Calculated properties

With r2SCAN+rVV10, we obtain for V2O3(OH)2 (C2/m) a volume of 9.4 Å³/atom.